We ran r²SCAN+rVV10 on α-quartz SiO2(0001) with 9.7 geminal silanols per nm², after replacing 0.7 OH per nm² by Cl (1.44 nm² cell) (remark: from a provisional projection) and found that its mean Cl-Si ICOHP for added chlorine bonded to 1 Si is -7.76 eV and its mean Cl-Si bond order (ICOBI) for added Cl bonded to 1 Si is 0.85.
When initially clean β-Si₃N₄(101̄0) with 6.0 Cl/nm² adsorbed (cell area 1.32 nm²) is calculated with r²SCAN+rVV10 (remark: a rebuilt layer, which a real surface needn't reach; from a provisional projection), the mean Cl-Si ICOHP for added chlorine bonded to 1 Si is -7.91 eV and the mean Cl-Si bond order (ICOBI) for added Cl bonded to 1 Si is 0.90.
When chlorine-modified NiSi(010) (initially bare, 10.6 adsorbed Cl/nm², Pnma indexing with b as the smallest lattice constant) (cell area 1.13 nm²) is calculated with r²SCAN+rVV10 (remark: a rebuilt layer, which a real surface needn't reach; from a provisional projection; the starting surface has a lower form), the mean Cl-Si ICOHP for added chlorine bonded to 1 Si is -6.89 eV and the mean Cl-Si bond order (ICOBI) for added Cl bonded to 1 Si is 0.84.
When initially bare Si0.5Ge0.5(100), with buckled dimers (p(2×2)), after adsorbing 1.6 HCl per nm² (cell area 1.23 nm²) is calculated with r²SCAN+rVV10 (remark: from a provisional projection; one random arrangement of the alloy), the mean Cl-Si ICOHP for added chlorine bonded to 1 Si is -6.87 eV and the mean Cl-Si bond order (ICOBI) for added Cl bonded to 1 Si is 0.87.